Computed values

According to PBE0-D3(BJ)//ωB97X-D3(BJ), gaseous CMe2 (name: dimethylcarbon) (remark: not checked against measurements) has a VDE of the anion of 0.41 eV.
According to B2GP-PLYP-D3(BJ)//ωB97X-D3(BJ), gaseous IrOCl3 (name: trichlorooxoiridium) (remark: not checked against measurements; a ground state's spin is unsure; spin-contaminated; lacks the spin-orbit correction) has a VDE of the anion of 4.90 eV.